Simulation summary

Crystal	Symmetry	System	Functional	Remark	Heat of formation [eV atom⁻¹]
RuNi2Cu2	Imm2	-	SCAN+rVV10	doubtful: it includes the strain energy of another functional's geometry	0.18
NiReS4 (nickel rhenium sulfide)	Cmmm	-	PET-OMat-S (machine-learned potential)	-	-0.12
Zn7BeSe7Te	P3m1	-	PET-OMAD-S (machine-learned potential)	-	-0.62
Zr3NbMg2C2 (zirconium niobium magnesium carbide)	P3m1	-	LDA	doubtful: it includes the strain energy of another functional's geometry	-0.45
Pu3Sn intermetallic	P4mm	-	rMS-RPBEl	doubtful: it includes the strain energy of another functional's geometry	-0.51
SbSe2	P-3m1	-	HSE06+D3(BJ)	doubtful: it includes the strain energy of another functional's geometry	-0.14
Ti2Cu3Ru intermetallic	Cmmm	-	HSE06	-	-0.13
MgCd3ZnS3Se2	P1	P1 order with 47% unlike pairs	r2SCAN	-	-0.97
CaAgAs (calcium silver arsenide)	P-6m2	-	r2SCAN	-	-0.84
CaFeAs2O6	R3	-	OFR2	doubtful: it includes the strain energy of another functional's geometry	-1.47
Pb2BiTaO6	C2/m	-	LDA	doubtful: it includes the strain energy of another functional's geometry	-2.00
Zn2SbNi3O8	R-3m	-	r2SCAN	not the ground state	-1.44